First-principles data

V_Ga close to the coherent Al0.25Ga0.75N/GaN(0001) heterointerface, Al0.25Ga0.75N strained to GaN, 3.6 Å inside GaN from its Ga-polar (0001) interface with Al0.25Ga0.75N (interface 1), bonded to 4 N
functional: HSE06
remark: one site in one model; this method missed its lab check
Fermi contact coupling of 14N at the atom carrying the most spin, charge state 0: 12.4 MHz